First-principles data

- Mg-doped polar orthorhombic HfO2 (Pca2₁) with Mg on 3.12% of cation sites and charge-compensating vacancies on 1.56% of O sites, (111) film, -3% epitaxial strain, one Hf31MgO63 SQS supercell: r2SCAN+rVV10 density 10.644 g/cm³, effective polar phonon frequency 324 cm-1